Simulation summary

According to r²SCAN, the (111) surface of L12 MnPt3 (Pm-3m) has an energy of adsorption of CO (r²SCAN meta-GGA) of -1.87 eV, a r²SCAN adsorption energy of C of 1.77 eV and an E_ads(C) − E_ads(CO) (r²SCAN) of 3.64 eV. According to r²SCAN, Ta3AlC2 MAX phase(0001) surface (slab: large) has an energy of adsorption of CO (r²SCAN meta-GGA) of -2.891 eV. According to r²SCAN, tetragonal LaMg4Pd2(211) surface (No. 136) (slab: large) has an energy of adsorption of CO (r²SCAN meta-GGA) of -1.276 eV. According to r²SCAN, the (0001) surface of Zr2TiN (P63/mmc) (slab: large) has an energy of adsorption of CO (r²SCAN meta-GGA) of -4.098 eV. According to r²SCAN, tetragonal Pt5CdAs(001) surface (No. 123) has an energy of adsorption of CO (r²SCAN meta-GGA) of -1.73 eV. According to r²SCAN, hexagonal Hf3Cu4Ge2(10-11) surface (No. 189) has an energy of adsorption of CO (r²SCAN meta-GGA) of -2.54 eV. At the r²SCAN level, the (001) surface of Fe3Pd8 (I4/mmm) (slab: large) shows an energy of adsorption of CO (r²SCAN meta-GGA) of -1.219 eV. At the r²SCAN level, tetragonal TaFePd6(201) surface (No. 123) shows an energy of adsorption of CO (r²SCAN meta-GGA) of -1.159 eV. At the r²SCAN level, the (114) surface of Ti5Al11 (P4mm) shows an energy of adsorption of CO (r²SCAN meta-GGA) of -2.22 eV. According to r²SCAN, the (10-11) surface of La3Pt2 (R-3) has an energy of adsorption of CO (r²SCAN meta-GGA) of -2.81 eV. At the r²SCAN level, the (001) surface of B11 TiAu (P4/nmm) shows an energy of adsorption of CO (r²SCAN meta-GGA) of -0.878 eV. At the r²SCAN level, the (10-12) surface of Zr2CoCuSn2 (P3m1) shows an energy of adsorption of CO (r²SCAN meta-GGA) of -2.53 eV. At the r²SCAN level, the (110) surface of ScNi (Pm-3m) shows an energy of adsorption of CO (r²SCAN meta-GGA) of -2.20 eV. At the r²SCAN level, tetragonal TaNi2Al5(114) surface (No. 139) shows an energy of adsorption of CO (r²SCAN meta-GGA) of -2.02 eV. According to r²SCAN, pseudobrookite-type Ti3O5(001) surface (slab: large) has an energy of adsorption of CO (r²SCAN meta-GGA) of -1.124 eV. According to r²SCAN, the (001) surface of NpAs2 (P4/nmm) has an energy of adsorption of CO (r²SCAN meta-GGA) of -0.80 eV, a r²SCAN adsorption energy of C of 3.38 eV and an E_ads(C) − E_ads(CO) (r²SCAN) of 4.18 eV. According to r²SCAN, the (11-20) surface of Ag2Br3 (R-3c) has an energy of adsorption of CO (r²SCAN meta-GGA) of -0.26 eV. According to r²SCAN, the (110) surface of Mg2Ir5SiB2 (P4/mbm) has an energy of adsorption of CO (r²SCAN meta-GGA) of -1.594 eV. At the r²SCAN level, orthorhombic Ho3Cu2Ga3(001) surface (No. 63) shows an energy of adsorption of CO (r²SCAN meta-GGA) of -2.83 eV. At the r²SCAN level, hexagonal AlTi4N3(10-10) surface (No. 194) shows an energy of adsorption of CO (r²SCAN meta-GGA) of -1.68 eV. At the r²SCAN level, cubic PdSbTe(100) surface (No. 198) shows an energy of adsorption of CO (r²SCAN meta-GGA) of -0.46 eV. According to r²SCAN, orthorhombic Mn3Pt5(221) surface (No. 65) has an energy of adsorption of CO (r²SCAN meta-GGA) of -1.62 eV, a r²SCAN adsorption energy of C of 2.60 eV and an E_ads(C) − E_ads(CO) (r²SCAN) of 4.22 eV. At the r²SCAN level, rhombohedral Ti3N(0001) surface (No. 167) (slab: large) shows an energy of adsorption of CO (r²SCAN meta-GGA) of -3.893 eV. According to r²SCAN, B2 NiAl(110) surface (No. 221) has an energy of adsorption of CO (r²SCAN meta-GGA) of -1.21 eV. According to r²SCAN, tetragonal Mg2TiIr5B2(210) surface (No. 127) (slab: large) has an energy of adsorption of CO (r²SCAN meta-GGA) of -2.86 eV. At the r²SCAN level, tetragonal NdRh2GeSi(001) surface (No. 123) (slab: large) shows an energy of adsorption of CO (r²SCAN meta-GGA) of -1.454 eV. At the r²SCAN level, orthorhombic TiAl2(131) surface (No. 65) shows an energy of adsorption of CO (r²SCAN meta-GGA) of -2.077 eV. At the r²SCAN level, the (001) surface of Fe13Pt3 (Amm2) shows an energy of adsorption of CO (r²SCAN meta-GGA) of -1.809 eV. At the r²SCAN level, tetragonal Zr3Pt4Sb4(102) surface (No. 121) (slab: large) shows an energy of adsorption of CO (r²SCAN meta-GGA) of -1.705 eV. At the r²SCAN level, orthorhombic TaWB(010) surface (No. 63) (slab: large) shows an energy of adsorption of CO (r²SCAN meta-GGA) of -1.37 eV. According to r²SCAN, trigonal ZrNb2C3(01-12) surface (No. 164) (slab: large) has an energy of adsorption of CO (r²SCAN meta-GGA) of -0.883 eV. At the r²SCAN level, tetragonal Mg2Ir5AlB2(210) surface (No. 127) (slab: large) shows an energy of adsorption of CO (r²SCAN meta-GGA) of -2.86 eV.